## 4H-SiC, Pt on the Si site (Pt_Si), 4H phase, defect on the Si h site, charge state +2, without free-carrier scattering, orientationally averaged
HSE06 (partly with r2SCAN force constants) + T-matrix and Boltzmann transport results
remark: the same calculation in r2SCAN missed its lab check on dopants that give free carriers; the defect's scattering is probably a little low; from a small supercell, whose images affect the defect strongly
kL (300 K, defect conc. 1e17 cm⁻³): 465 W m-1 K-1
kL (300 K, defect conc. 1e18 cm⁻³): 429 W m-1 K-1
phonon thermal conductivity at 300 K and a defect density of 1 × 10¹⁹ cm⁻³: 318 W m-1 K-1
lattice thermal conductivity (LTC) with 1 × 10^20 defects/cm^3 at T = 300 K: 141 W m-1 K-1